## LaRbO2 [R-3m, no. 166], temperature: 300
Boltzmann equation in PET-MAD, on a structure that the potential relaxed and DFT didn't results
share of the lattice thermal conductivity that is tunnelling between modes at 300 K by the Boltzmann equation in a learned potential: 5 %
share of the heat-carrying phonons' scattering that is by four-phonon collisions at 300 K by the Boltzmann equation in a learned potential: 24 %
free path beyond which half of the heat is carried at 300 K by the Boltzmann equation in a learned potential: 7.4 nm

## PbPoO3 [P41, no. 76], temperature: 300
Boltzmann equation in PET-MAD, on a structure that the potential relaxed and DFT didn't results
share of the lattice thermal conductivity that is tunnelling between modes at 300 K by the Boltzmann equation in a learned potential: 36 %
share of the heat-carrying phonons' scattering that is by four-phonon collisions at 300 K by the Boltzmann equation in a learned potential: 13 %
free path beyond which half of the heat is carried at 300 K by the Boltzmann equation in a learned potential: 11.1 nm

## SnAs2O6 [P-31m, no. 162], temperature: 300
Boltzmann equation in PET-MAD, on a structure that the potential relaxed and DFT didn't results
share of the lattice thermal conductivity that is tunnelling between modes at 300 K by the Boltzmann equation in a learned potential: 11 %
share of the heat-carrying phonons' scattering that is by four-phonon collisions at 300 K by the Boltzmann equation in a learned potential: 6 %
free path beyond which half of the heat is carried at 300 K by the Boltzmann equation in a learned potential: 4.8 nm